According to PBE+D3, GaAlAs2 in P3m1 (remark: without LO-TO splitting) has a maximum zone-center phonon frequency (no LO-TO splitting) of 353 cm⁻¹.